| Compound | Space group | System | Method | Remark | Result |
|---|---|---|---|---|---|
| hexagonal lanthanum oxide | P-3m1, #164 | diffusion of the C_O-V_O complex, path: the lowest for long-range travel within one plane, charge 0 | r2SCAN | a rival form or path lies close; not checked against measurements | migration barrier at a hydrostatic volume change of -1.5% 0.882 eV; migration barrier at a hydrostatic volume change of +1.5% 0.966 eV; migration barrier at -2% biaxial strain in the (001) plane 0.872 eV; migration barrier at +2% biaxial strain in the (001) plane 0.936 eV; migration barrier at -1% strain under uniaxial stress along [100] in the most favourable orientation 0.910 eV; migration barrier at +1% strain under uniaxial stress along [100] in the most favourable orientation 0.937 eV |
| ruthenium aluminide | Pm-3m, #221 | free-standing 2.32 nm thick (110) film, 11-layer slab at 300 K, current in the [001] direction | PBEsol on rescaled r2SCAN geometries | not checked against measurements; functionals differ widely on its moments | ballistic conductance per width (Fermi level shifted by -0.2 eV) 36.0 G₀/nm; ballistic conductance per width (Fermi level shifted by -0.1 eV) 36.2 G₀/nm; ballistic conductance per width (Fermi level shifted by +0.1 eV) 34.2 G₀/nm; ballistic conductance per width (Fermi level shifted by +0.2 eV) 30.9 G₀/nm |